Simulation summary

crystal, space group, method, remark, calculated bandgap energy [eV]
monoclinic Hg2Sb4O5Br4, No. 15, HSE06, -, 2.9
cubic Ba2AlSbO6, No. 225, HSE06, -, 3.3
monoclinic Ta2O4(TeO3), No. 5, HSE06, -, 4.1
monoclinic LiTbW2O8, No. 5, r2SCAN, 4f levels left out, 4.3
cubic RhIrP, No. 216, r2SCAN, -, 0.0
trigonal ScAgCdP2, No. 156, r2SCAN+rVV10, -, 0.6
hexagonal Li3HSe, No. 194, HSE06, -, 4.0
orthorhombic GeBrCl, No. 62, r2SCAN+rVV10, -, 1.9
orthorhombic RbHfF5, No. 64, HSE06, -, 9.1
rhombohedral Na2PbSnF6, No. 146, DD-r2SCANH with spin-orbit coupling, -, 6.4
tetragonal Ni2PdZn2, No. 139, r2SCAN, -, 0.0
triclinic CsPO2Se, No. 2, r2SCAN+rVV10, -, 3.9